First-principles data

the reaction dmpd* + O* → CH3C(CH2)CHC(CH2)CH2* + OH* on Ru(10-15) (dmpd: 2,4-dimethylpentadienyl) was studied in harmonic transition-state theory on r2SCAN+rVV10//rev-vdW-DF2 (remark: the same calculation in rev-vdW-DF2 missed its lab check on barriers), where its base-10 logarithm of the per-site forward rate constant in s⁻¹ at 200 °C and unit coverages equals -4.9, its base-10 logarithm of the per-site forward rate constant in s⁻¹ at 300 °C and unit coverages equals -1.8, its base-10 logarithm of the per-site forward rate constant in s⁻¹ at 400 °C and unit coverages equals 0.4 and its log10 of the reverse reaction rate per site in s⁻¹ at unit coverages and 300 °C equals -0.1. Within harmonic transition-state theory on optB88-vdW//rev-vdW-DF2, the surface step Mo(CH2CHCHCH2)* + O* → Mo* + CH2CHCH(CH2)O* on a Mo(110) surface (remark: the same calculation in rev-vdW-DF2 missed its lab check on barriers; the path may rise further; a much lower path may exist; only an estimate, as no saddle converged) is found to have a base-10 logarithm of the per-site forward rate constant in s⁻¹ at 200 °C and unit coverages of -18.3, a base-10 logarithm of the per-site forward rate constant in s⁻¹ at 300 °C and unit coverages of -12.8, a base-10 logarithm of the per-site forward rate constant in s⁻¹ at 400 °C and unit coverages of -9.0 and a log10 of the reverse reaction rate per site in s⁻¹ at unit coverages and 300 °C of 4.3.